{"compound": "SrHe2TiF6", "space_group": "Fm-3m", "system": "on the lattice of CaHe2TiF6", "method": "PBEsol", "total (electronic + ionic) dielectric constant": 6}
{"compound": "Al8As7N", "space_group": "F-43m", "method": "r²SCAN", "maximum zone-centre vibrational frequency of the computational cell [cm^-1]": 436.5, "mixing enthalpy with respect to F-43m AlAs and F-43m AlN [meV atom⁻¹]": 162.8}